DFT results

1. Ru₂PtNi in R3m, #160, (11-20) surface plane, 5.3 Å thick layer: SOGGA (remark: doubtful: it includes the strain energy of another functional's geometry) surface formation energy 3.0 J m⁻²
2. MgHg3SeTe3 in R3m, (11-20) surface, 4.5 Å film: PET-OMAD-S (machine-learned potential) surface formation energy 0.2 J m⁻²
3. Rb2PdSe2 in Immm, (100) surface, 3.8 Å film: MACE-MPA-0 (machine-learned potential) surface formation energy 0.5 J m⁻²
4. VMo in P4/nmm, #129, (110) surface plane, 10.8 Å thick layer: MS-B86bl (remark: doubtful: it includes the strain energy of another functional's geometry) surface formation energy 2.9 J m⁻²
5. Pb₃SSe₂ in P2₁/m, #11, (010) surface plane, 8.5 Å thick layer: vdW-DF-C09 surface formation energy 0.6 J m⁻²
6. V4NiGa in Cmmm, (010) surface, 18.6 Å film: r2SCAN surface formation energy 3.5 J m⁻²
7. cobalt phosphosulfide in P2₁/c, #14, (010) surface plane, 10.7 Å thick layer: PET-OMat-S (machine-learned potential) surface formation energy 1.2 J m⁻²
8. tantalum dihydride in Fm-3m, #225, (111) surface plane, 5.2 Å thick layer: TM surface formation energy 1.4 J m⁻²